DFT results

zirconium tantalum gallium carbide ZrTa$_2$Ga$_2$C$_2$ (P6$_3$/mmc)
functional: r2SCAN
rigidity modulus: 106 GPa
Young's modulus: 264 GPa

La$_2$Zn$_4$ThO$_4$S$_5$ (P$\bar{4}$m2)
functional: r2SCAN
rigidity modulus: 47.6 GPa
Young's modulus: 121 GPa

SrBi12Sc10ZrO36 (P1)
functional: r2SCAN
rigidity modulus: 57 GPa
Young's modulus: 141 GPa

copper aluminum oxide CuAl$_3$O$_6$ (Cm)
functional: r2SCAN
rigidity modulus: 99 GPa
Young's modulus: 253 GPa

La$_2$SiO$_4$(SO$_4$) (I$\bar{4}$)
functional: r2SCAN+rVV10
rigidity modulus: 46.2 GPa
Young's modulus: 126 GPa

CsRb$_2$Cu$_3$(AsO$_4$)$_2$ (R$\bar{3}$m)
functional: r2SCAN
rigidity modulus: 14 GPa
Young's modulus: 35 GPa

tungsten manganese antimonide WMn$_4$Sb$_4$ (I4/m)
functional: r2SCAN
rigidity modulus: 20 GPa
Young's modulus: 53 GPa

silver bismuth oxide Ag$_{25}$Bi$_3$O$_{18}$ (P$\bar{3}$)
functional: r2SCAN
rigidity modulus: 13 GPa
Young's modulus: 37 GPa